Computed values

compound & space group & system & method & remark & result \\
\hline
the gas-phase dissociation RuH(CO)3 → Ru(CO)3 + H & - & - & r2SCAN-D4//ωB97X-D3(BJ) & not checked against measurements & energy required to break the bond at T = 0 K 2.58 eV \\
gaseous RuOBr2 & - & name: dibromooxoruthenium & ωB97X-D3(BJ) & a ground state's spin is unsure & E$_{ZPE}$ 0.130 eV \\
Sc solute at the Σ9(221)[1-10] STGB in fcc Cu & - & solute coverage of one atom per 0.77 nm² & RPBE & the same calculation in r2SCAN missed its lab check & solute binding energy at the most stable site relative to a substitutional site in bulk Cu, negative if bound -0.51 eV \\
C-for-S substitution in suspended single-layer SnS with puckered (phosphorene-like) structure & - & - & HSE & an unsure charge correction; such values missed their lab check & ε(2+/+) − E$_{v}$ 0.30 eV; E$_{c}$ − ε(2+/+) 1.93 eV; ε(+2/+1) vs. vacuum -4.91 eV \\
XeF$_{2}$ adsorbed on fluorinated monoclinic HfO$_{2}$(001) with 7.6 bridging F per nm² & - & associative (non-dissociative) adsorption at 0.95 nm⁻² & rev-vdW-DF2//r2SCAN+rVV10 & not checked against measurements; one of several forms of this termination; the surface is metastable, as it has a lower form; at best metastable, as a reacted form is lower in r2SCAN+rVV10 & adsorption energy, defined as E(adsorbate/surface) − E(surface) − E(free adsorbate) -0.87 eV \\
splitting of surface-bound MoI into adsorbed molybdenum and iodine atoms on Mo(321) & - & - & harmonic transition-state theory on rev-vdW-DF2 & this method missed its lab check on barriers & base-10 logarithm of the forward reaction rate constant in s⁻¹ at 200 °C 10.2; base-10 logarithm of the forward reaction rate constant in s⁻¹ at 300 °C 10.6; base-10 logarithm of the forward reaction rate constant in s⁻¹ at 400 °C 10.8; log10 of the reverse rate constant in s⁻¹ at 300 °C, per site at unit coverages 11.2 \\
transition state of the gas-phase ligand exchange Ni(CH2CHCH2)Cp + AlH3 → NiHCp + AlH2(CH2CHCH2) & - & triplet pathway, step 1 of 2 & ωB97X-D3(BJ) & - & magnitude of ν$_{imag}$ 80 cm⁻¹; Ni–Al distance for the extra bond between the two reactants 2.74 Å; order of the additional nickel-aluminum bond between the two reacting species from Mayer analysis 0.25; total Hirshfeld charge of the reactant 1 fragment 0.20 e; net spin population on the first reactant fragment 1.91 \\
non-crystalline SiO$_{2}$ carrying 4.1 Si-CH$_{3}$ moieties per nm² & - & etch step (*O)3Si(CH3) + HF(g) + H2O(g) → (*O)2SiF(CH3) + *OH + H2O(g) (HF breaking the Si-O back bond, with H2O as the proton's relay), Si center with bond distances of 1.62, 1.64 and 1.67 Å to O and 1.85 Å to C before reaction, 1.62 Å bond cleaved, 1.45 nm² simulation cell & rev-vdW-DF2//r2SCAN+rVV10 & not checked against measurements; a better way to the gas may need less; may include the release of crowding strain; one patch of a glass that a learned potential made; one site of one small amorphous model & energy required to desorb the volatile reaction product 0.52 eV \\
reaction of the SiGe model cluster GeH$_{2}$(SiH$_{3}$)-SiH$_{3}$ with two molecules of HF in water that breaks the Ge–Si bond & - & 3 extra explicit H2O, [preassociated etchant] = 1 M, direct route, no adduct & ωB97M-V/C-PCM//B3LYP-D4 & this method missed its lab check; the change with temperature is unreliable; ωB97M-V's barriers for Ge and SiGe are far above those from measured etch rates & log10 of the per-bond transition state theory rate in s⁻¹ at 80 °C with 1 M preformed etchant complex -17.5 \\
neutral Si–N hydrolysis of Si(NH$_{2}$)(OH)$_{2}$-NHSiH$_{3}$ (Si3N4 cluster model) in water & - & in neat water with 3 additional explicit waters, associative route & LC-ωPBE-D3(BJ)/SMD//B3LYP-D4 & this method missed its lab check; in ωB97M-V/SMD it lies below a neighboring minimum, so is no barrier from that side & ΔG‡ for H transfer via TS3 measured from the separated reactants at 25 °C 23.9 kJ mol⁻¹; relative Gibbs energy of TS4 (Si-N bond breaking, 25 °C, separated reactants set to zero) 16.1 kJ mol⁻¹ \\
monoclinic NiHf$_{2}$P & P2$_{1}$/m & r2SCAN cell and atomic positions, with c > a > b & HSE & - & Fermi velocity averaged over the Fermi surface 4.93 ×10⁵ m/s \\
amorphous In-Ga-Zn oxide (In:Ga:Zn = 1:2:1) & - & In atom (bonded to 5 O; 3.96 Å from the defect) at an O vacancy (charge 0; the missing O was bonded to 1 In, 2 Ga and 1 Zn; nearest metals Ga at 1.6 Å, In at 1.7 Å, Ga at 2.5 Å, Zn at 2.6 Å and In at 3.8 Å) & r²SCAN & such values missed their lab check, which had only other elements; a learned potential made the glass & ¹¹⁵In nuclear quadrupole coupling constant (C_Q) -301 MHz; electric field gradient asymmetry parameter 0.13 \\